Calculated properties

Ti adatom on a free-standing 1H-MoSe<sub>2</sub> monolayer containing a single top-layer Se vacancy, at the transition state for passing through | r²SCAN+rVV10 | height above the sheet's mid-plane -0.56 Å | Bader charge of Ti 1.28 e | Hirshfeld moment of Ti 0.03 μB | net spin moment 0 μB | shortest Ti-Se distance 2.37 Å | shortest Ti-Mo distance 2.38 Å
an O vacancy in amorphous In-Ga oxide (In:Ga = 1:1) | HSE06 (relaxed in HSE06) (remark: a learned potential made the glass; probably too shallow; leaves out levels buried in the valence band; some of its traps are shallow in r2SCAN, and may ionise in a larger cell) | standard deviation over sites of the filled Kohn-Sham defect level (charge 0) 0.36 eV
amorphous In-Ga-Zn-O (In:Ga:Zn = 1:1:4), In atom (neighbours O at 2.16, 2.16, 2.20, 2.22, 2.23 and 2.31 Å; nearest metal Zn at 3.05 Å; 5.56 Å from the defect) at an O vacancy (charge +1; the missing O was bonded to 4 Zn; nearest metals Zn at 2.0 Å, Zn at 2.1 Å, Zn at 2.2 Å, Zn at 3.2 Å and Zn at 3.3 Å) | LAK on r²SCAN geometries (remark: a learned potential made the glass; this form is never the stable one in HSE06) | net s spin on the atom (in its PAW sphere) 0.003 electrons | net p spin on the atom (in its PAW sphere) 0.001 electrons | net d spin on the atom (in its PAW sphere) 0.001 electrons
disordered RuO2 layer on Ru(0001), with 3.8 OH per nm² (a model of ruthenium's native oxide), reaction O-H* + HfCl4 → O-HfCl3* + HCl, 1.57 nm² cell, gas at 10 Pa | transition-state theory on r²SCAN+rVV10 (remark: this method missed its lab check on sticking probabilities; a structure isn't fully relaxed; includes a change of the surface's moments; one patch of a glass that a learned potential made; with estimated vibrations) | Arrhenius activation energy of the reaction from the adsorbed state (250 °C) 1.09 eV | log10 of the prefactor of the reaction from the adsorbed state in s⁻¹ (250 °C) 11.8 | log10 of the rate constant of the reaction from the adsorbed state in s⁻¹ (250 °C) 1.3
low-density a-InGaZnO<sub>4</sub> model with ρ = 5.53 g·cm⁻³, Ga atom (bonded to 4 O; 3.56 Å from the defect) at interstitial H (charge -1; as H on metal; nearest metals Zn at 1.6 Å, Zn at 1.7 Å, Zn at 2.9 Å, Zn at 3.1 Å and In at 3.3 Å) | LAK on r²SCAN geometries (remark: such values missed their lab check; a learned potential made the glass; usually not the lowest form at this charge) | quadrupole coupling C_Q of ⁷¹Ga 19.0 MHz
amorphous In-Zn oxide (In:Zn = 2:1), O atom (bonded to 3 In and 1 Zn at 2.10 to 2.21 Å), defect-free, quenched sample 2 | DFT-r2SCAN (remark: such values missed their lab check; a learned potential made the glass) | quadrupole coupling C_Q of ¹⁷O -2.62 MHz | field-gradient asymmetry η 0.47
alpha-Al2O3 (space group R-3c), Mg on Al's site next to interstitial H, charge +1, spin 1/2, about C1 symmetry, nucleus: O with 3 Al at 1.80 to 1.84 Å, 2.67 Å from the atom with the most spin | DFT-HSE06 (remark: this charge is never the stable one) | isotropic ¹⁷O hyperfine coupling a -5.51 MHz | axial ¹⁷O hyperfine coupling b (A∥ = a + 2b) -5.25 MHz | quadrupole coupling eQVzz/h of ¹⁷O 3.75 MHz | field-gradient asymmetry η 0.11 | net spin on the atom (in its Voronoi cell) 0.028 electrons | net s spin on the atom (in its PAW sphere) 0.001 electrons
ZnTe (space group F-43m), Frank partial of vacancy type, Burgers vector 1/3⟨111⟩, line along ⟨110⟩, fault plane (111), lowest core structure found, dipole array with cores 20 Å apart | DFT-r2SCAN (remark: the same calculation in HSE06 missed its lab check) | highest filled level above the bulk valence band (over both cores, with a bulk gap of 1.8 eV) 0.78 eV | lowest empty level above the bulk valence band (over both cores, with a bulk gap of 1.8 eV) 1.21 eV
a Si vacancy near the interface of SiO2 on the polar faces of 4H-SiC, 5.8 Å into the 4H-SiC from interface 1, the Si face, (0001), of 4H-SiC against SiO2, at a site bonded to 4 C | DFT-HSE06 (remark: one site in one model; a metastable level; the defect moves or rebonds away from this site; this method missed its lab check) | transition level above valence band of 4H-SiC (0/-1) 2.47 eV | transition level below conduction band of 4H-SiC (0/-1) 0.67 eV | transition level above valence band of amorphous SiO2 (0/-1) 4.56 eV | transition level below conduction band of amorphous SiO2 (0/-1) 2.92 eV
neutral Y atom interacting with a neutral Ir atom in vacuum, lowest electronic state found, relative to the separate atoms | scalar-relativistic Hartree-Fock (remark: not checked against measurements) | interaction energy (0.35 Å apart) 10147.2 eV | interaction energy (0.4 Å apart) 6983.5 eV | interaction energy (0.45 Å apart) 4904.0 eV | interaction energy (0.5 Å apart) 3467.2 eV | interaction energy (0.6 Å apart) 1848.2 eV | interaction energy (0.7 Å apart) 1066.7 eV
Ta<sub>5</sub>B<sub>6</sub> (space group Cmmm) | rev-vdW-DF2 (remark: not checked against measurements) | harmonic free energy of formation at 200 °C -0.780 eV/atom | harmonic free energy of formation at 300 °C -0.777 eV/atom | harmonic free energy of formation at 400 °C -0.774 eV/atom
Cl_S in freestanding 1L WS<sub>2</sub> (2H phase, biaxial strain ε = +2%) | r²SCAN+rVV10 | most stable charge with Fermi level in mid gap 1 e